We ran PBEsol on SnGe5SeTe5 (Cm) and found that its calculated bandgap is 0.4 eV.
When AuCrTe₂ (No. 8) (same cell size and shape as AgCrTe₂) is calculated with PBEsol+DMFT, the calculated bandgap is 0.0 eV.
We ran HSE06+D3 on Bi₃S₃O₂ (No. 139) (P = 3 GPa) and found that its calculated bandgap is 0.6 eV.
When SrPt₂AlGe (No. 129) is calculated with r2SCAN, the calculated bandgap is 0.0 eV.
We ran HSE06 on PtAu4Cu3 (Pmmm) (on the lattice of NiAu4Cu3) and found that its calculated bandgap is 0.0 eV.
We ran r2SCAN+D4 on SiCl₄ (No. 217) and found that its calculated bandgap is 6.3 eV.
We ran r2SCAN on ZrCoNi6 (P4/mmm) and found that its calculated bandgap is 0.0 eV.
When Si2CGe (C2/m) is calculated with PBEsol (remark: doubtful: a label or description may not fit the structure that was computed), the calculated bandgap is 0.0 eV.
We ran HSE12 on BiAsTe₃ (No. 11) and found that its calculated bandgap is 1.0 eV.
We ran GLLB-SC on SrPdP6 (C2/m) and found that its calculated bandgap is 0.3 eV.
We ran HISS on MgCd4S4Te (R3m) (+2.4% uniaxial strain along [0001], other dimensions held) and found that its calculated bandgap is 1.0 eV.
We ran HSE06 on V (No. 229) ([111] axis strained uniaxially by +2.25%) and found that its calculated bandgap is 0.0 eV. Measurements on unstrained V (Im-3m) find a band gap of 0 eV (a metal, no gap).
When ordered TaSnS₃.₅Se₀.₅ (No. 156) is calculated with HSE06, the calculated bandgap is 0.0 eV.
We ran HSE06 on Ba2SnTe3 (C2/c) (-0.75% biaxial strain in the (001) plane) and found that its calculated bandgap is 2.2 eV.
We ran HSE06 on murdochite-type Mg₆MnO₈ and found that its calculated bandgap is 4.2 eV.
When ordered AlP₀.₈Sb₀.₂ (No. 160) (+1.5% [0001] uniaxial strain, lateral dimensions fixed) is calculated with HSE06, the calculated bandgap is 0.5 eV.
We ran HSE06 on Ga2Al2NP3 (Cm) (+2% biaxial strain in the (100) plane, other dimensions held) and found that its calculated bandgap is 1.2 eV.
We ran PBE0 on InAl₅As₄Sb₂ (No. 156) and found that its calculated bandgap is 1.0 eV.
We ran HSE06 on CaInI3 (R3m) and found that its calculated bandgap is 4.1 eV.
When Hf4Zr4Mo3WIr4 (P-43m) (+3% biaxial strain in the (001) plane, other dimensions held) is calculated with PBEsol, the calculated bandgap is 0.0 eV.
When HfWSi₂C₄ (No. 156) (P3m1 atomic arrangement with 20% mixed pairs) is calculated with HSE06, the calculated bandgap is 0.0 eV.
We ran PBEsol+SOC on TaRh (No. 221) and found that its calculated bandgap is 0.0 eV. Experimentally, TaRh (phase not stated) has a band gap of 0 eV (a metal, no gap).
We ran AM05 on Ir3Pd (Pmmn) and found that its calculated bandgap is 0.0 eV.
We ran HSEsol on PtCo₃Ni (No. 160) (remark: doubtful: the cell isn't fully relaxed) and found that its calculated bandgap is 0.0 eV.
We ran r2SCAN on BaNbB₄ (No. 191) (same cell size and shape as CaNbB₄) and found that its calculated bandgap is 0.0 eV.
When C₈H₆Te₂ (No. 14) (P = 1.5 GPa) is calculated with HSE06+D3, the calculated bandgap is 2.5 eV.
When CH₇B₃O (No. 2) is calculated with rVV10, the calculated bandgap is 4.1 eV.
When Sn3P4 (P-43m) (at 2 GPa) is calculated with PBEsol, the calculated bandgap is 0.5 eV.
When Sr₅N₂Se₂ (No. 12) (biaxial ε_∥ = +1.5%, (001) plane) is calculated with HSE06, the calculated bandgap is 1.5 eV.
When C₈H₁₉AlCl₂N₂ (No. 4) is calculated with HSE06+D3, the calculated bandgap is 5.4 eV.
When C₆H₈N₁₀O₁₀ (No. 2) (+1.6% (010) biaxial strain, out-of-plane dimension fixed) is calculated with TASK, the calculated bandgap is 3.0 eV.
When rhombohedral perovskite LaGaO₃ ([0001], [1-100] shear strain component = +5.4%) is calculated with PBEsol, the calculated bandgap is 3.5 eV. Experiment gives unstrained LaGaO3 (orthorhombic perovskite, Pnma) a band gap of 4.4 eV.